coherent, periodic multilayer of rock-salt-type SrO and BaO with layers parallel to (110), 3 and 1 cation planes in turn, stress-free, space group Pmmm, pseudocubic axes a ≤ b, single domain at 0 K and fixed strain; PBEsol (remark: not checked against measurements); mean out-of-plane relative permittivity over a field sweep of ±1 MV cm⁻¹: 29.7; dielectric polarisation induced along the layer normal by a 1 MV cm⁻¹ field: 2.54 μC/cm²; stored energy density ∫E dP from 0 to 1 MV/cm normal to the layers: 1.27 J/cm³
reaction NFCl(g) → NF(g) + Cl(g); PBE0-D3(BJ)//ωB97X-D3(BJ) (remark: not checked against measurements); bond cleavage energy at 0 K: 2.08 eV
N_O in amorphous In-Ga-Zn-O (In:Ga:Zn = 10:1:1), mean over 3 sites with 4 In around the replaced O; HSE06 (remark: a learned potential made the glass; not checked against measurements, and a related check on crystals missed; the RPA puts such levels lower in energy); (−1/+1) defect level below the bottom of the conduction band: 0.50 eV
mixed H/F-terminated Si(110), made from the one-H-per-top-Si-atom surface by replacing 4.8 H per nm² with F, reaction H(surface) + 1/2 F2(g) → F(surface) + 1/2 H2(g), lateral cell area of 1.25 nm²; RPBE//r2SCAN+rVV10 (remark: r2SCAN+rVV10 missed its lab check on metals); mean energy change of the reaction on going from zero to this coverage: -3.52 eV
amorphous TiO₂ with 4.1 OH per 100 Å² of surface, reaction RuCpEt(CO)2 → Ru(C5H5)Et(CO)* + CO (RuCpEt(CO)2 = dicarbonyl(cyclopentadienyl)(ethyl)ruthenium), lateral cell area: 1.46 nm²; r2SCAN+rVV10 (remark: one patch of a glass that a learned potential made); Ru–O separation at the saddle point for the bond that forms: 2.46 Å; Ru–C separation at the saddle point for the bond that breaks: 2.50 Å; lower limit of the transition-state imaginary frequency: 134 1/cm
Cu(111)/Si-terminated 3C-SiC(111) coincidence interface containing Co, 0.72 nm² of interface per solute atom, surface cell ratio 13:9, relative rotation 13.9°, residual SiC strain -1.4% / -1.4%; PBEsol (remark: the same calculation in r2SCAN missed its lab check; an idealized interface, with no sites tried inside the SiC; the conductor would break within itself first); solute-induced change in the work of separation per solute atom in the Rice-Wang model, solute on the Cu side after fracture (negative = embrittling): 0.51 eV
monoclinic ZnGaInO₄ (No. 10), point defect S_O, Ga and Zn ordered in rows, charge +3, spin 1/2, on the O site with 3 In and 1 Zn at a mean 2.12 Å, about C1 symmetry, nucleus: S with 1 O at 1.63 Å, 1 Zn at 2.37 Å and 1 In at 2.49 Å, part of the defect and with the most spin; r2SCAN on HSE06 geometries (remark: this charge is never the stable one; the isotropic part lacks core polarization); ³³S Fermi contact hyperfine coupling: 94.6 MHz; dipolar part T of the ³³S hyperfine tensor (A∥ = A_iso + 2T): 51.8 MHz
polar orthorhombic (Pca21) HfO2 with In on 6.25% of the cation sites and Ta on 6.25% of the cation sites, stress-free, one quasi-random Hf28In2Ta2O64 cell, lowest unconstrained path found for polarization reversal in 32 formula units; r2SCAN+rVV10; transition-state cell volume normalized per cation site: 32.83 Å^3; calculated electronic band gap (at the transition state): 4.16 eV
bare TiN(100), N atom (in C2H6N; bonded to 2 C, and to Ti of the surface) of the adsorbed product of the step Hf(NMe2)4 → Hf(NMe2)3* + NMe2*, coverage 0.86 per nm²; r2SCAN ΔSCF on r2SCAN+rVV10 geometries (remark: not checked against measurements; the program warned about the relaxation's electronic state; the product may have lower forms); initial-state component of the N 1s chemical shift with respect to N with one Hf and 2 C neighbours in tetrakis(dimethylamino)hafnium vapour, after addition of the pre-adsorption surface work function: -0.16 eV
gaseous Hf(NEtMe)3, name: tris(ethylmethylamido)hafnium; PBE0-D3(BJ)//ωB97X-D3(BJ) (remark: not checked against measurements; more diffuse functions might bind the anion more); adiabatic EA: 0.03 eV; anion vertical detachment energy: 0.13 eV
amorphous Al₂O₃ with 7.2 OH per 100 Å² of surface, tricarbonyl(cycloheptatriene)molybdenum adsorbed on a full inhibitor layer of acetic acid (bound by AcOH + OH* → C2H3O2* + H2O; 5.4 per nm²), lateral cell area: 1.11 nm²; optB88-vdW//r2SCAN+rVV10 (remark: not checked against measurements; one patch of a glass that a learned potential made; the reference layer relaxed to a lower form; the slab has a lower form); ΔE_ads for the molecularly adsorbed state (negative = stable): -0.88 eV
hydroxylated m-HfO₂(1̄11) surface (OH coverage: 2.3 nm⁻² terminal, 2.3 nm⁻² bridging), band of the bend of OH bonded to Hf and Zn (the higher in wavenumber of 2 such; one mode per cell) at the reacting site after the step O-H* + ZnEt2 → O-ZnEt* + C2H6, lateral cell size 1.3 nm²; rev-vdW-DF2 (remark: not checked against measurements; the product may have lower forms); IR intensity per cell with the field normal to the surface: 40 km/mol